First-principles data

Formula  Symmetry  Functional  Remark  Alloy formation enthalpy from the Fm-3m parent compounds NaI and NaF [meV atom⁻¹]
Na4I3F  Pm-3m, no. 221  PET-OMAD-S (machine-learned potential)  doubtful: the cell and its end members may not have kept one structure  184.1